Zn2SbNi3O8 (#166) / PBEsol+SOC (remark: not the ground state) / density of states within about 0.4 eV of the Fermi level: 0.253 states/eV per atom / largest spin moment on one atom: 1.272 μB / largest orbital moment on one atom, in size: 0.102 μB